Computed values

| compound | symmetry | system | theory | remark | result |
|---|---|---|---|---|---|
| HgZnSe2 | I-42d | - | DD-RSH-CAM with spin-orbit coupling | - | calculated band gap 1.19 eV |
| Ca3Hf2O7 | Ccce | - | HSE06 | - | calculated band gap 5.54 eV |
| YCoNi | Imma | double counting: fixed, kelvin: 600 | r²SCAN+DMFT at 600 K with a fixed double counting | - | magnetic ions' share of the states at the poorer edge of the gap by DMFT, taken as 0 if there is no gap or a wide band sets it 0.00 % |
| TiCrC2 | R-3m | (10-14)-oriented surface | r2SCAN | on (10−14), next to C and Ti | barrier to splitting gaseous H2 in r2SCAN 0.499 eV; barrier to splitting adsorbed H2 in r2SCAN 0.65 eV; transition-state energy for splitting H2 in r2SCAN 0.50 eV; energy of H2's fragments side by side in r2SCAN 0.34 eV |
| Ba3MoO6 | R-3 | (21-34) surface, against: CdTe | band alignment in G0W0 (on r²SCAN's bands) | - | ionisation energy by G0W0 5.29 eV; electron affinity by G0W0 1.15 eV; barrier for electrons from CdTe by G0W0 3.34 eV; barrier for holes from CdTe by G0W0 -1.00 eV; limiting barrier from CdTe by G0W0 -1.00 eV |
| Y2Mn5Co12 | R-3m | (10-11)-oriented surface | r2SCAN | - | adsorption energy of F by r2SCAN -2.314 eV |
| AgZnGaS3 | Cm | - | HSE06 | - | calculated band gap 1.98 eV |
| ErSiO | R-3m | - | HSE06 | 4f levels left out | calculated least direct gap 1.61 eV; calculated band gap with spin-orbit coupling 1.21 eV |
| BaZr(AsO4)2 | C2/m | - | HSE06 | - | calculated band gap 5.81 eV |
| Cu2GaAlTe4 | I-4 | - | r²SCAN+rVV10 | - | magnetic moment 0.00 μB/atom |
| Ca16TiGe15O48 | P-1 | - | r²SCANh | - | volume 10.3 Å³/atom |
| Ca2ZrTiGe2O10 | P-1 | (110)-oriented surface | r²SCAN+rVV10 | - | semilocal electron affinity 3.74 eV; semilocal ionisation energy 7.42 eV |
| TiNi3Si2 | C2/m | - | r2SCAN | - | volume 12.3 Å³/atom |
| Sc4O5 | I4/m | (001)-oriented surface | r2SCAN | - | adsorption energy of whole CH4 in r2SCAN -0.14 eV |
| Zn2Ga2O5 | R3m | (01-12)-oriented surface | r2SCAN | may be polar | surface energy 1.20 J/m2 |
| orthorhombic Ca3Mn2O7 | Cmc21 | - | HSE06 | - | magnetic moment 0.00 μB/atom |